Computed values

At the r²SCAN level, CsHg(NO₃)Cl₂ in P6₃/mmc, #194 shows a B/G of 2.41, a P-wave velocity V_P of 2.31 km/s, a shear wave velocity of 1.19 km/s, a Debye-averaged speed of sound of 1.34 km/s, a T_D of 142 K and an amorphous limit of the lattice thermal conductivity of 0.33 W m-1 K-1.

According to r²SCAN, Ti₃RuS₆ in R3̄, #148 (remark: metallic, and in good metals electrons carry most of the heat) has a B/G of 1.43, a P-wave velocity V_P of 6.56 km/s, a shear wave velocity of 3.94 km/s, a Debye-averaged speed of sound of 4.36 km/s, a T_D of 504 K and an amorphous limit of the lattice thermal conductivity of 1.2 W m-1 K-1.

According to r2SCAN+rVV10, HgZnSe2 in Pmn21 has a B/G of 3.10, a P-wave velocity V_P of 3.48 km/s, a shear wave velocity of 1.65 km/s, a Debye-averaged speed of sound of 1.86 km/s, a T_D of 188 K and an amorphous limit of the lattice thermal conductivity of 0.44 W m-1 K-1.

According to r²SCAN, Gd₅Pt₂In₄ in Pbam, #55 (remark: metallic, and in good metals electrons carry most of the heat) has a B/G of 2.03, a P-wave velocity V_P of 3.49 km/s, a shear wave velocity of 1.91 km/s, a Debye-averaged speed of sound of 2.13 km/s, a T_D of 217 K and an amorphous limit of the lattice thermal conductivity of 0.48 W m-1 K-1.

According to r²SCAN, CaMgPd2In4 in Amm2 (remark: metallic, and in good metals electrons carry most of the heat) has a B/G of 2.71, a P-wave velocity V_P of 3.93 km/s, a shear wave velocity of 1.96 km/s, a Debye-averaged speed of sound of 2.20 km/s, a T_D of 234 K and an amorphous limit of the lattice thermal conductivity of 0.56 W m-1 K-1.

At the r²SCAN level, Ca₃Pd₄Ga₇ in C2/m, #12 (remark: metallic, and in good metals electrons carry most of the heat) shows a B/G of 2.74, a P-wave velocity V_P of 4.37 km/s, a shear wave velocity of 2.17 km/s, a Debye-averaged speed of sound of 2.43 km/s, a T_D of 274 K and an amorphous limit of the lattice thermal conductivity of 0.69 W m-1 K-1.

At the r²SCAN level, Sr₂Mg₂P₃ in C2/m, #12 shows a B/G of 1.39, a P-wave velocity V_P of 5.87 km/s, a shear wave velocity of 3.56 km/s, a Debye-averaged speed of sound of 3.93 km/s, a T_D of 405 K and an amorphous limit of the lattice thermal conductivity of 0.87 W m-1 K-1.

At the r²SCAN level, FeGe₂ in P4₂/mnm, #136 shows a B/G of 1.48, a P-wave velocity V_P of 5.30 km/s, a shear wave velocity of 3.16 km/s, a Debye-averaged speed of sound of 3.50 km/s, a T_D of 408 K and an amorphous limit of the lattice thermal conductivity of 0.99 W m-1 K-1.